CsRb2PaO4 (#12) was studied in r²SCAN, where its formation energy per atom equals -2.60 eV atom⁻¹. Ca2HfRh5Si2 (#127) was studied in r²SCAN, where its ħω_p equals 3.65 eV, its √⟨v_F²⟩ equals 5.67 ×10⁵ m/s, its λ × ρ0 equals 21.6 ×10⁻¹⁶ Ω m², its lowest free-carrier plasma energy equals 2.25 eV, its largest principal value of ωp equals 5.48 eV and its figure of merit ρλ along the optimal transport axis equals 9.62 ×10⁻¹⁶ Ω m². Within r²SCAN, TlCd3(CO3)4 (R32) is found to have a principal component of the electric field gradient at the thallium site of -5.37 ×10²¹ V/m², an asymmetry parameter η of the Tl EFG tensor of 0.00, a principal component of the electric field gradient at the cadmium site of -1.80 ×10²¹ V/m² and an asymmetry parameter η of the Cd EFG tensor of 0.06. MnSnO4 (#65) was studied in r2SCAN+U shifted to the HSE06 gap, where its calculated optical absorption onset relative to Eg equals 0.84 eV, its direct absorption edge (α = 10 μm⁻¹) equals 3.59 eV, its direct absorption coefficient at 589 nm equals 0.00 per μm and its ideal solar cell efficiency for a 0.5 μm thick absorber with direct absorption only equals 2.5 %. Ba2HOAt (#12) was studied in r2SCAN+rVV10 shifted to the HSE06 gap, where its direct absorption edge (α = 1 μm⁻¹) equals 4.25 eV, its calculated optical absorption onset relative to Eg equals 0.14 eV, its direct absorption edge (α = 10 μm⁻¹) equals 4.37 eV, its direct absorption coefficient at 589 nm equals 0.00 per μm and its ideal solar cell efficiency for a 0.5 μm thick absorber with direct absorption only equals 0.0 %. Sc8Ni3 (#12) was studied in r²SCAN, where its bulk elastic modulus equals 78 GPa. Within HSE06, Rb2HgO (#8) is found to have a calculated direct band gap of 1.78 eV, a calculated band gap including spin-orbit coupling of 1.48 eV and a calculated minimum direct band gap with spin-orbit coupling of 1.79 eV. SrPt2Zn2 (#129) was studied in r²SCAN, where its N(EF) equals 0.31 per eV per atom.